Simulation summary

r²SCAN run on TiNbSn4 (I4/mcm) finished: real part of the dielectric function at 633 nm = 2.1, Im(ε) at 633 nm = 18